Computed values

According to r2SCAN+rVV10, a freestanding sheet of PtSnO4 (C2/m) (1L) has an ionization potential (IP) of 7.66 eV.
At the DFT-HSE06 level, a BiNiLa(110) slab (F-43m) (4.7 Å slab) shows an ionization potential (IP) of 3.40 eV.
According to DFT-PBEsol, a SnZrO4(010) slab (C2/c) (10.6 Å slab) has an ionization potential (IP) of 7.76 eV.
According to rVV10, the (110) surface of MgHgTe2 (I-42d) (13.7 Å film) has an ionization potential (IP) of 5.37 eV.
At the HISS level, a Co2Ge3O8(100) slab (C2/m) (14.3 Å slab) shows an ionization potential (IP) of 6.73 eV.
According to DFT-HSE06, an alumina(10-10) slab (P6_3/mmc) (7.8 Å slab) has an ionization potential (IP) of 7.32 eV.
At the DFT-HSE06 level, a copper indium sulfide(010) slab (Pna2_1) (11.6 Å slab) shows an ionization potential (IP) of 5.90 eV. Experiment gives CuInS2 (I-42d) an ionisation energy of 5.05 eV.
According to DFT-HSE06, an Al2Ba3Ge4(010) slab (C2/m) (8.7 Å slab) (remark: doubtful) has an ionization potential (IP) of 3.11 eV.
At the DFT (LDA) level, a SnAg2Se3(010) slab (Fdd2) (19.2 Å slab) shows an ionization potential (IP) of 5.42 eV.
At the DFT-HSE06 level, an Al2YbSi2(11-20) slab (P-3m1) (8.3 Å slab) shows an ionization potential (IP) of 3.92 eV.
At the DFT-PBEsol level, a Ba2Se3(010) slab (P-1) (14.7 Å slab) shows an ionization potential (IP) of 3.60 eV.
At the DFT-PBEsol level, the (010) surface of Cd2Hg2ZnS5 (Cm) (4.1 Å film) shows an ionization potential (IP) of 5.79 eV.